{"formula": "Al9 B1 Ca1 O18 Zr1", "sg": "P6₃/m, #176", "case": "(101̄0) surface, top layer 2 O, then O and 3 O, from the bulk band edges", "xc": "HSE06 hybrid DFT", "electron affinity χ [eV]": 2.20}